Relaxed structures from a DFT study of Sc on Ga's site at the perfect basal screw dislocation in GaN (P63mc)

They can include metastable forms and reference structures, such as a clean host or a free molecule. Learned potentials proposed many of the starting structures, and made any amorphous part.

The defect in the dipole's cell (Ga287N288Sc, charge +2), relaxed in r2SCAN:
576
Lattice="16.6421 -15.5336 1.5917 16.5744 15.5336 -1.592 0 0 12.7345" pbc="T T T"
N 23.263 7.452 -0.681
Ga 10.364 8.085 -0.631
N 12.205 7.451 -0.477
Ga 21.426 8.096 -0.512
N 21.433 10.047 -0.495
Ga 12.207 10.671 -0.492
N 21.423 4.869 -0.391
Ga 12.218 5.501 -0.417
N 17.736 7.457 -0.406
Ga 15.897 8.092 -0.4
N 15.898 10.042 -0.405
Ga 17.738 10.68 -0.399
N 15.902 4.864 -0.31
Ga 17.739 5.509 -0.317
N 17.734 12.631 -0.326
Ga 15.896 13.265 -0.304
N 12.203 2.262 -0.181
Ga 21.352 2.915 -0.177
N 17.719 2.273 -0.12
Ga 15.89 2.916 -0.138
N 15.924 -0.318 0.144
Ga 17.753 0.326 0.125
N 21.417 -0.346 0.227
Ga 12.237 0.316 0.186
N 3.864 2.274 0.204
N 25.956 2.269 0.237
Ga 29.763 2.916 0.18
N 17.767 -2.904 0.33
Ga 15.929 -2.269 0.305
Ga 23.222 0.322 0.341
N 12.245 -2.914 0.393
Ga 21.448 -2.285 0.428
N 10.426 -0.322 0.38
Ga 10.411 -2.27 0.536
N 23.296 -2.889 0.63
Ga 7.605 2.903 0.554
N 7.614 4.852 0.608
Ga 26.047 5.486 0.611
N 10.405 -5.496 0.654
Ga 23.308 -4.847 0.656
N 27.01 -5.496 0.935
Ga 6.7 -4.85 0.937
N 9.431 7.443 0.947
Ga 24.201 8.088 0.886
N 6.69 -2.893 0.964
N 24.217 4.844 0.992
Ga 9.442 5.491 0.963
Ga 27.014 -2.263 1.053
Ga 24.152 2.895 1.14
N 20.497 7.461 1.096
Ga 13.134 8.088 1.121
N 13.135 10.037 1.104
Ga 20.503 10.68 1.113
N 28.847 -2.913 1.195
Ga 4.853 -2.272 1.173
N 27.025 -0.311 1.205
N 9.393 2.246 1.242
N 13.145 4.859 1.199
Ga 20.496 5.514 1.2
N 14.973 7.454 1.192
Ga 18.659 8.096 1.179
N 18.662 10.045 1.184
Ga 14.975 10.676 1.187
Ga 6.643 0.348 1.315
N 18.658 4.871 1.283
Ga 14.981 5.504 1.268
N 14.972 12.626 1.271
Ga 18.659 13.267 1.273
N 4.838 -0.32 1.387
N 32.537 -0.318 1.446
Ga 28.844 0.318 1.395
N 20.43 2.266 1.445
Ga 13.135 2.913 1.402
Ga 1.15 0.327 1.473
N 14.965 2.27 1.47
Ga 18.622 2.922 1.462
N 15.013 -13.265 1.713
Ga 18.684 -12.612 1.745
N 18.67 -0.321 1.746
Ga 14.997 0.321 1.72
N 28.796 2.266 1.743
N 13.172 -0.321 1.793
Ga 20.493 0.33 1.77
Ga 4.795 2.926 1.835
N 18.701 -10.662 1.907
Ga 15.022 -10.028 1.911
N 15.007 -2.907 1.912
Ga 18.687 -2.271 1.917
Ga 26.966 2.914 1.887
N 13.186 -10.673 1.972
Ga 20.537 -10.021 1.995
N 15.011 -8.078 1.989
Ga 18.695 -7.44 2.007
N 18.697 -5.49 2.002
Ga 15.01 -4.859 1.996
N 20.524 -2.909 2.023
Ga 13.169 -2.273 1.96
N 24.281 -0.315 2.044
Ga 9.44 0.315 1.965
N 6.593 2.242 2.021
N 20.536 -8.072 2.094
Ga 13.171 -7.445 2.057
N 13.172 -5.496 2.076
Ga 20.536 -4.86 2.078
N 9.463 -8.095 2.225
N 9.463 -2.903 2.168
Ga 24.243 -2.26 2.238
N 26.996 4.849 2.16
Ga 6.664 5.49 2.19
Ga 24.235 -7.447 2.299
N 24.242 -5.491 2.27
Ga 9.471 -4.856 2.258
N 7.635 -5.491 2.509
Ga 26.079 -4.855 2.515
Ga 7.637 -2.258 2.546
N 23.267 7.444 2.5
N 26.069 -2.903 2.605
N 10.388 4.85 2.594
Ga 23.268 5.493 2.598
Ga 10.365 8.084 2.553
N 12.205 7.451 2.706
Ga 21.43 8.093 2.671
N 21.435 10.045 2.688
Ga 12.209 10.67 2.691
N 3.921 -2.901 2.764
Ga 29.777 -2.27 2.812
N 7.685 -0.312 2.757
Ga 26.046 0.321 2.811
N 23.184 2.24 2.837
Ga 10.378 2.908 2.832
N 21.428 4.872 2.79
Ga 12.219 5.501 2.767
N 17.736 7.458 2.779
Ga 15.897 8.092 2.784
N 15.898 10.042 2.777
Ga 17.739 10.68 2.784
N 15.902 4.864 2.875
Ga 17.738 5.51 2.869
N 17.734 12.631 2.857
Ga 15.897 13.266 2.878
N 2.079 -0.316 3.04
N 29.78 -0.319 2.971
Ga 3.902 0.338 3.026
N 12.203 2.262 3.004
Ga 21.385 2.923 2.979
Ga 31.608 0.323 3.052
N 17.71 2.273 3.075
Ga 15.885 2.916 3.051
N 17.763 -13.26 3.314
Ga 15.934 -12.617 3.32
N 15.92 -0.318 3.33
Ga 17.748 0.326 3.313
Ga 29.739 2.915 3.35
N 21.439 -0.323 3.407
Ga 12.237 0.316 3.37
N 3.865 2.274 3.386
N 15.942 -10.668 3.49
Ga 17.778 -10.024 3.504
N 17.765 -2.904 3.517
Ga 15.927 -2.269 3.49
Ga 23.248 0.343 3.497
N 25.995 2.253 3.49
N 21.466 -10.657 3.588
Ga 12.254 -10.032 3.586
N 17.773 -8.075 3.592
Ga 15.933 -7.442 3.582
N 15.934 -5.491 3.589
Ga 17.772 -4.855 3.586
N 12.244 -2.915 3.577
Ga 21.457 -2.274 3.612
N 10.426 -0.322 3.564
N 12.24 -8.082 3.653
Ga 21.466 -7.443 3.701
N 21.47 -5.49 3.685
Ga 12.243 -4.866 3.673
Ga 10.411 -2.27 3.72
Ga 7.605 2.903 3.738
Ga 10.398 -7.452 3.804
N 10.404 -5.498 3.835
Ga 23.307 -4.85 3.842
N 23.296 -2.895 3.819
N 7.614 4.852 3.792
Ga 26.052 5.492 3.8
N 23.304 -8.09 3.87
N 27.011 -5.497 4.119
Ga 6.699 -4.849 4.122
N 6.69 -2.893 4.148
Ga 9.442 5.49 4.146
N 9.432 7.442 4.131
Ga 24.202 8.086 4.069
Ga 27.019 -2.268 4.236
N 24.225 4.854 4.178
Ga 24.215 2.907 4.277
N 20.5 7.46 4.279
Ga 13.134 8.087 4.305
N 13.137 10.036 4.287
Ga 20.504 10.679 4.296
N 28.852 -2.915 4.378
Ga 4.853 -2.272 4.356
N 27.035 -0.32 4.387
N 9.392 2.246 4.426
N 13.145 4.859 4.383
Ga 20.501 5.513 4.384
N 14.973 7.453 4.376
Ga 18.661 8.095 4.363
N 18.663 10.045 4.368
Ga 14.976 10.675 4.371
Ga 6.643 0.348 4.498
N 18.664 4.87 4.466
Ga 14.981 5.504 4.453
N 14.976 12.625 4.454
Ga 18.658 13.267 4.456
N 4.838 -0.32 4.57
N 32.538 -0.317 4.625
Ga 28.85 0.318 4.579
N 20.466 2.273 4.611
Ga 13.134 2.913 4.587
Ga 18.643 2.921 4.639
Ga 1.151 0.328 4.655
N 14.964 2.27 4.658
N 14.999 -13.262 4.889
Ga 18.685 -12.611 4.927
N 18.681 -0.317 4.928
Ga 14.995 0.321 4.905
N 28.819 2.263 4.933
N 13.171 -0.321 4.977
Ga 20.506 0.337 4.952
Ga 4.795 2.926 5.018
N 18.702 -10.661 5.089
Ga 15.018 -10.029 5.093
N 15.007 -2.907 5.096
Ga 13.169 -2.273 5.143
Ga 18.69 -2.268 5.1
Ga 9.44 0.316 5.148
Ga 26.996 2.913 5.09
N 13.182 -10.673 5.153
Ga 20.537 -10.021 5.179
N 15.009 -8.079 5.172
Ga 13.169 -7.445 5.239
Ga 18.696 -7.438 5.191
N 18.699 -5.488 5.186
Ga 15.009 -4.859 5.179
N 20.529 -2.902 5.205
N 24.291 -0.308 5.216
N 6.593 2.242 5.205
N 20.536 -8.072 5.278
N 13.171 -5.496 5.259
Ga 20.538 -4.855 5.261
N 27.003 4.852 5.347
N 9.465 -8.09 5.411
Ga 9.471 -4.857 5.441
N 9.463 -2.904 5.351
Ga 24.246 -2.256 5.419
Ga 6.664 5.49 5.374
Ga 24.236 -7.449 5.483
N 24.243 -5.493 5.454
N 7.634 -5.492 5.691
Ga 26.079 -4.857 5.699
Ga 7.637 -2.258 5.729
N 23.269 7.445 5.682
Ga 10.365 8.083 5.737
N 26.071 -2.905 5.787
N 10.387 4.85 5.778
Ga 23.275 5.492 5.782
N 3.921 -2.902 5.948
N 7.685 -0.311 5.941
N 12.205 7.45 5.89
Ga 21.432 8.092 5.855
N 21.435 10.045 5.872
Ga 12.211 10.667 5.874
Ga 29.782 -2.273 5.995
Ga 26.058 0.324 5.987
N 23.21 2.248 5.989
Ga 10.377 2.908 6.016
N 21.434 4.876 5.974
Ga 12.218 5.501 5.951
N 17.736 7.457 5.962
Ga 15.898 8.092 5.968
N 15.899 10.041 5.961
Ga 17.739 10.68 5.968
N 17.735 12.631 6.041
N 15.905 4.864 6.058
Ga 17.741 5.509 6.052
Ga 15.897 13.265 6.062
N 2.078 -0.316 6.223
N 29.791 -0.323 6.151
Ga 3.902 0.338 6.21
Ga 31.616 0.322 6.234
N 12.201 2.262 6.188
Ga 15.894 2.916 6.233
Ga 21.409 2.927 6.158
N 17.724 2.274 6.253
N 17.763 -13.259 6.494
Ga 15.933 -12.616 6.494
N 15.925 -0.317 6.513
Ga 17.754 0.328 6.495
Ga 29.768 2.918 6.526
N 21.449 -0.317 6.588
Ga 12.236 0.316 6.554
N 3.864 2.274 6.569
N 15.943 -10.667 6.67
Ga 17.778 -10.024 6.686
N 17.768 -2.902 6.699
Ga 15.929 -2.268 6.673
N 10.426 -0.322 6.748
Ga 23.258 0.354 6.669
N 26.015 2.25 6.68
N 21.466 -10.657 6.772
Ga 12.258 -10.029 6.771
N 12.242 -8.08 6.837
N 17.774 -8.074 6.775
Ga 15.934 -7.441 6.764
N 15.935 -5.49 6.772
Ga 17.773 -4.854 6.769
N 12.245 -2.914 6.761
Ga 21.462 -2.269 6.794
Ga 21.466 -7.442 6.884
N 21.471 -5.489 6.867
Ga 12.244 -4.865 6.856
Ga 10.411 -2.27 6.903
Ga 7.604 2.903 6.921
Ga 10.4 -7.449 6.989
N 10.405 -5.496 7.019
Ga 23.309 -4.849 7.025
N 23.3 -2.893 7
N 7.614 4.852 6.976
Ga 26.057 5.493 6.984
N 23.304 -8.09 7.054
N 27.012 -5.498 7.303
Ga 6.699 -4.848 7.305
N 6.69 -2.892 7.331
Ga 9.442 5.491 7.33
N 9.431 7.443 7.315
Ga 24.203 8.091 7.25
Ga 27.025 -2.272 7.416
N 24.231 4.856 7.361
Ga 4.852 -2.272 7.54
Ga 24.234 2.907 7.457
N 20.499 7.461 7.461
Ga 13.135 8.087 7.489
Ga 18.661 8.095 7.546
N 13.137 10.035 7.472
Ga 20.504 10.68 7.48
N 28.857 -2.918 7.561
N 27.053 -0.328 7.559
N 9.392 2.246 7.61
N 13.146 4.859 7.566
N 18.666 4.871 7.649
Ga 14.982 5.504 7.635
Ga 20.504 5.513 7.567
N 14.974 7.453 7.559
N 18.663 10.045 7.551
Ga 14.976 10.674 7.555
N 14.975 12.624 7.639
Ga 18.658 13.267 7.641
Ga 6.642 0.348 7.682
N 4.837 -0.319 7.754
N 32.539 -0.318 7.811
Ga 1.152 0.327 7.84
Ga 28.865 0.316 7.756
N 14.966 2.27 7.837
N 20.48 2.278 7.792
Ga 13.136 2.913 7.77
Ga 18.654 2.922 7.821
N 15.02 -13.263 8.07
Ga 18.684 -12.611 8.109
N 18.686 -0.315 8.109
Ga 14.998 0.322 8.087
Ga 20.511 0.342 8.132
N 28.861 2.261 8.102
N 13.173 -0.321 8.16
Ga 4.794 2.926 8.202
N 13.19 -10.67 8.335
N 18.701 -10.661 8.272
Ga 15.024 -10.027 8.276
N 15.008 -2.906 8.279
Ga 13.17 -2.272 8.326
Ga 18.693 -2.266 8.282
Ga 9.439 0.315 8.332
Ga 27.044 2.907 8.252
Ga 20.537 -10.021 8.362
N 15.013 -8.077 8.356
Ga 13.172 -7.444 8.422
Ga 18.696 -7.438 8.374
N 13.173 -5.494 8.442
N 18.699 -5.487 8.369
Ga 15.01 -4.858 8.362
Ga 20.539 -4.855 8.443
N 20.531 -2.902 8.384
N 24.306 -0.309 8.392
N 6.592 2.243 8.388
N 20.536 -8.072 8.461
N 9.463 -2.902 8.534
N 27.015 4.852 8.525
N 9.467 -8.087 8.595
N 24.243 -5.491 8.638
Ga 9.472 -4.855 8.624
Ga 24.252 -2.256 8.598
Ga 6.664 5.49 8.557
Ga 24.236 -7.448 8.667
N 7.636 -5.488 8.874
Ga 26.081 -4.857 8.882
Ga 7.637 -2.258 8.913
N 23.266 7.459 8.859
Ga 10.365 8.085 8.921
N 26.075 -2.905 8.969
N 10.388 4.85 8.962
Ga 23.276 5.505 8.961
Ga 21.43 8.096 9.037
N 3.921 -2.901 9.131
N 7.684 -0.311 9.125
Ga 12.218 5.501 9.134
N 12.205 7.451 9.074
N 17.736 7.457 9.145
N 15.899 10.041 9.146
N 21.433 10.048 9.056
Ga 12.21 10.668 9.059
Ga 29.781 -2.276 9.179
Ga 26.088 0.319 9.152
N 23.23 2.247 9.181
Ga 10.377 2.908 9.199
N 15.904 4.864 9.241
N 21.435 4.877 9.157
Ga 17.741 5.509 9.234
Ga 15.898 8.091 9.151
Ga 17.739 10.679 9.152
N 17.734 12.63 9.225
Ga 15.896 13.264 9.247
N 29.788 -0.325 9.34
Ga 21.426 2.927 9.346
N 2.077 -0.316 9.408
Ga 3.901 0.338 9.394
Ga 31.615 0.32 9.42
N 12.202 2.262 9.371
N 17.723 2.273 9.429
Ga 15.894 2.916 9.413
N 17.767 -13.26 9.679
Ga 15.938 -12.617 9.681
N 15.926 -0.317 9.695
Ga 12.237 0.316 9.737
Ga 17.756 0.327 9.676
Ga 29.773 2.914 9.713
N 21.445 -0.321 9.768
Ga 23.252 0.338 9.832
N 26.115 2.225 9.805
N 3.864 2.274 9.754
N 15.944 -10.668 9.855
Ga 17.779 -10.024 9.87
Ga 15.935 -7.441 9.948
N 12.245 -2.913 9.944
N 17.768 -2.902 9.88
Ga 15.93 -2.268 9.856
N 10.426 -0.322 9.931
N 21.466 -10.657 9.955
Ga 12.265 -10.027 9.953
N 12.246 -8.078 10.021
N 17.774 -8.075 9.958
N 15.935 -5.49 9.955
N 21.472 -5.489 10.049
Ga 12.245 -4.863 10.04
Ga 17.773 -4.854 9.952
Ga 21.46 -2.273 9.977
Ga 21.467 -7.442 10.067
Ga 10.411 -2.27 10.087
Ga 7.605 2.903 10.105
N 23.304 -8.09 10.237
Ga 10.404 -7.444 10.171
N 10.406 -5.493 10.202
Ga 23.31 -4.846 10.208
N 23.301 -2.888 10.182
N 7.614 4.852 10.159
Ga 26.057 5.503 10.156
Ga 24.202 8.081 10.433
N 27.011 -5.496 10.488
Ga 6.7 -4.85 10.49
N 6.69 -2.893 10.515
N 24.224 4.907 10.53
Ga 9.442 5.491 10.514
N 9.431 7.443 10.499
Ga 27.02 -2.273 10.604
N 20.5 7.46 10.645
N 28.853 -2.918 10.746
Ga 4.853 -2.272 10.724
N 13.146 4.859 10.749
Ga 20.501 5.51 10.749
N 14.973 7.453 10.743
Ga 13.134 8.088 10.673
Ga 18.661 8.095 10.73
N 13.136 10.037 10.657
N 18.662 10.045 10.735
Ga 14.975 10.674 10.739
Ga 20.503 10.681 10.663
N 27.039 -0.33 10.759
N 9.392 2.246 10.794
Sc 24.324 2.843 10.797
N 18.663 4.87 10.832
Ga 14.981 5.504 10.818
N 14.973 12.625 10.823
Ga 18.658 13.267 10.824
N 4.837 -0.319 10.938
Ga 6.643 0.348 10.866
Ga 28.855 0.306 10.945
N 32.537 -0.319 10.998
Ga 1.15 0.327 11.025
N 14.966 2.27 11.019
N 20.467 2.271 10.969
Ga 13.136 2.913 10.952
Ga 18.645 2.92 11
N 15.023 -13.266 11.259
Ga 18.684 -12.612 11.295
N 13.173 -0.321 11.343
N 18.683 -0.317 11.292
Ga 14.998 0.321 11.27
Ga 20.511 0.334 11.319
N 28.862 2.253 11.301
Ga 4.795 2.926 11.386
Ga 27.07 2.909 11.433
N 13.191 -10.674 11.521
N 18.701 -10.661 11.457
Ga 15.024 -10.028 11.461
Ga 20.537 -10.021 11.546
N 15.012 -8.078 11.54
Ga 15.011 -4.858 11.546
N 15.008 -2.907 11.462
Ga 13.17 -2.272 11.51
Ga 18.691 -2.269 11.465
Ga 9.439 0.316 11.516
N 20.537 -8.072 11.645
Ga 13.173 -7.443 11.606
Ga 18.696 -7.44 11.558
N 13.173 -5.494 11.626
N 18.698 -5.49 11.552
Ga 20.537 -4.86 11.625
N 20.527 -2.909 11.564
N 24.276 -0.283 11.591
N 6.592 2.242 11.572
N 9.463 -2.904 11.719
N 27.008 4.848 11.707
Ga 6.664 5.49 11.741
N 9.473 -8.08 11.776
N 24.241 -5.492 11.821
Ga 9.471 -4.858 11.809
Ga 24.243 -2.245 11.783
Ga 24.235 -7.448 11.85
N 7.635 -5.494 12.059
Ga 26.077 -4.854 12.067
Ga 7.638 -2.259 12.097
N 10.388 4.85 12.145
Ga 23.261 5.504 12.143
N 26.065 -2.9 12.156
N 3.921 -2.9 12.315
N 7.685 -0.312 12.308
Ga 29.778 -2.275 12.365
Ga 26.05 0.319 12.351
Ga 10.378 2.908 12.383
N 29.783 -0.325 12.529
N 23.096 2.18 12.492
N 2.078 -0.316 12.592
Ga 3.902 0.338 12.578
Ga 31.61 0.32 12.606
N 17.765 -13.26 12.865
Ga 15.936 -12.618 12.87
N 15.943 -10.669 13.041
N 21.466 -10.657 13.139
Ga 12.265 -10.027 13.137
Ga 17.778 -10.025 13.055
N 17.774 -8.076 13.142
Ga 15.934 -7.441 13.132
N 15.934 -5.491 13.139
Ga 17.773 -4.856 13.136
N 12.245 -8.08 13.205
N 21.47 -5.489 13.235
Ga 12.244 -4.864 13.224
Ga 21.466 -7.442 13.252
N 23.304 -8.09 13.421
Ga 10.402 -7.448 13.357
